When TlNaTiF6 [F-43m] is calculated with r2SCANh, the theoretical bandgap is 4.83 eV.
When SrCaGaTaO6 [I-4] is calculated with DFT (PBEsol), the theoretical bandgap is 4.24 eV.